optB88-vdW gives an Al(Si) center (site 4 of 4) in ordered Sn0.2Si0.8C (R3m, #160) (1 in every 16 substituted) a calculated maximum gap around the Fermi energy of 1.446 eV and a calculated ε(lowest unoccupied) − ε(highest occupied) of 0.000 eV.

PBE+D3(BJ) predicts that FeNbTe3 (P21/m, #11) has a total magnetic moment per atom of 0.36 μ_B/atom.

GGA-PBE predicts that a (0001) slab of Tc (≈9 Å thick, Tc → Fe substitution at the outermost Tc sites) has a work function φ of 4.48 eV.

PET-OMat-S+D3(BJ) (machine-learned potential) predicts that Mg substituting for In in InB3P2Sb2 (R3m) (1 in 4) has an energy of substitution of -0.67 eV.

GGA-PBEsol gives the (110) surface of Pt2Mo-type MoNi2 (Immm) (6.3 Å film) a work function φ of 4.96 eV.

r²SCAN predicts that an Al(Si) center (site 5 of 5) in SiC (Cm, #8) (1 in every 15 substituted) has a density of states within about 0.4 eV of the Fermi energy of 0.055 states/eV per atom.

MACE-MPA-0 (machine-learned potential) predicts that ordered Si0.5Ge0.25Sn0.25 (R3m, #160) has a cell volume per atom of 24.7 Å³ per atom.

r²SCAN gives a neutral O vacancy (site 2 of 4) in ZrTi3O8 (P2/m) (48-atom cell) a net spin magnetisation per cell of 2 μ_B and a maximum local spin moment of 0.257 μ_B.

vdW-DF2 predicts that a (100) slab of ordered Ga0.2Al0.8Sb (Imm2, #44) (6.5 Å thick layer) has an electron affinity χ of 4.57 eV.

r²SCAN gives a neutral V(As) center in zinc-blende GaAs (F-43m, #216) (32-site supercell) (remark: doubtful) a net spin magnetisation per cell of 0.334 μ_B and a maximum local spin moment of 0.037 μ_B.

GGA-PBE gives a neutral C interstitial in MoGeSi (I4mm) (27-atom cell) a largest displacement of a host atom of 0.200 Å.

HSE predicts that a sheet of TiPt2S2Se4 has a calculated energy gap of 1.38 eV.